Computed values

Calculations on a neutral missing Zr atom (v_Zr) in zirconium diarsenide (Pnma) (24-site supercell, μ_Zr at the Zr-rich limit) with DFT (PBE) yield a formation enthalpy of 3.95 eV.
With PET-OMat-S (machine-learned potential), we obtain for Pt2GeSi (P21/m) (remark: without LO-TO splitting) a highest phonon wavenumber at q = 0 (without LO–TO splitting) of 375 cm^-1.
With BLYP, we obtain for Pb at a substitutional site (Pb_Sn) in β-tin (12.5% Pb substitution) a density of states N(E) averaged over approximately EF ± 0.4 eV of 0.589 states/eV per atom.
Calculations on Al5GaN6(10-10) surface (P31m) (9.4 Å thick layer) with DFT (PBEsol) yield a CBM depth below vacuum of 3.07 eV.
Calculations on Na3LiInVO6 (P1) with PET-OMAD-S+D3(BJ) (machine-learned potential) yield an elastic Debye temperature θD of 273.2 K.
Calculations on a neutral P interstitial (P_i) in gallium phosphide (I-4m2) (32-atom simulation cell, +1.2% equibiaxial strain parallel to (001)) with DFT (PBE) yield a largest host-atom relaxation distance of 0.765 Å.
With BLYP, we obtain for scheelite-type silver perrhenate(001) surface (8.5 Å thick layer) a CBM depth below vacuum of 5.05 eV.
With DFT (PBEsol), we obtain for the (001) surface of WMo2Si6 (Immm) (4.8 Å film) a mean NN distance of 2.537 Å, a height difference between the highest and lowest nuclei in the film of 3.033 Å and a shortest interatomic distance of 2.526 Å.
Calculations on Pb3ZrHfSnO9 (Cm) with B3LYP yield a calculated VBM–CBM gap of 4.65 eV.
Calculations on AuCuSn2 (Pnnm) with PET-OMat-S (machine-learned potential) (remark: without LO-TO splitting) yield a highest phonon wavenumber at q = 0 (without LO–TO splitting) of 204 cm^-1.
With DFT (PBEsol), we obtain for Al4AsSb3(010) surface (Cm) (4.3 Å thick layer) an ionization potential of 5.27 eV.
Calculations on a neutral missing Lu atom (v_Lu) in cubic lutetium dihydride (24-atom supercell) with DFT (r2SCAN) yield an average nearest-neighbor outward relaxation at the defect site of 0.179 Å and a largest host-atom relaxation distance of 0.179 Å.
Calculations on a N dopant on an O site (N_O) (5-fold site) in RbLaTiO4 (I4mm) (1 of 20 replaced) with MACE-MPA-0+D3(BJ) (machine-learned potential) yield a substitution energy of 4.77 eV.
With DFT (PBEsol), we obtain for RhCo (P63/mmc) a magnetization M of 1.14 Bohr magnetons per atom.
Calculations on Ti2GeSi3 (C2) with DFT (LDA) yield a density of states N(E) averaged over approximately EF ± 0.2 eV of 0.369 states/eV per atom.
Calculations on SnGeS4 (I41/a) with HSE06@PBE yield a calculated VBM–CBM gap of 2.05 eV.
With DFT (LDA), we obtain for NiCo2Ge2(11-20) surface (P3m1) (7.7 Å thick layer) a density of states N(E) averaged over approximately EF ± 0.2 eV of 1.066 states/eV per atom.
With PET-OMAD-S (machine-learned potential), we obtain for TaTiHf4Nb2Si8 (Cmmm) a GH of 45.97 GPa, an E_Hill of 124.7 GPa, a maximum phonon frequency at Γ (simulation cell) of 369.7 cm^-1, a Poisson's ratio (Hill) of 0.356, an isotropic aggregate VP of 4.875 km s⁻¹ and an aggregate shear-wave velocity VS of 2.303 km s⁻¹.
With WC, we obtain for AgInI2 (I4/mcm) an electron effective mass m* of 0.36 mₑ.
Calculations on Mg2ZnO3(010) surface (Immm) (8.6 Å thick layer) with PBE+D3(BJ) yield an ionization potential of 5.10 eV.
With SevenNet-l3i5 (machine-learned potential), we obtain for delta′-dititanium nitride(110) surface (4.4 Å thick layer) a surface energy σ of 2.03 J/m^2.
Calculations on Na4SiGeSO5 (Cm) with DFT (PBE) yield a mean nearest-neighbour distance of O of 1.682 Å and a mean nearest-neighbour distance of S of 2.212 Å.
Calculations on tetragonal tungsten disilicide(001) surface (I4/mmm) (7.8 Å thick layer) with DFT (PBEsol) yield a mean NN distance of 2.548 Å, a height difference between the highest and lowest nuclei in the film of 6.360 Å and a shortest interatomic distance of 2.546 Å.
Calculations on Pb substituting for Ga in A15 Mo3Ga (Pm-3n) (1 in 8) with DFT (r2SCAN) yield a density of states N(E) averaged over approximately EF ± 0.4 eV of 0.451 states/eV per atom.